clean GaN(10-10) surface, surface Ga atom (bonded to 3 N, and to O of the adsorbate; 0.1 Å below the adsorbate-free surface's top heavy atom) beside adsorbed atomic O, surface coverage 1.01 nm⁻²; r2SCAN ΔSCF on r2SCAN+rVV10 geometries (remark: its lab check passed, but had no case like this; its calibration, in a metal, may not carry over); core-level Ga 2p3/2 binding energy (from the vacuum level of the adsorbate-free surface, calibrated to one measured line) 1122.02 eV